First-principles data

Task: estimate the derived from harmonic phonons (r2SCAN+U, with PBEsol+U's Born charges) result for lithium molybdate(IV) (Li₂MoO₃) (C2/m).
Answer: harmonic heat capacity per volume at 298 K by r2SCAN+U 3.39 MJ/(m³·K)

Task: estimate the derived from harmonic phonons (r2SCAN+U, with PBE+U's Born charges) result for nickel cobalt oxide (Ni₃CoO₄) (R3̄m).
Answer: harmonic heat capacity per volume at 298 K by r2SCAN+U 3.63 MJ/(m³·K)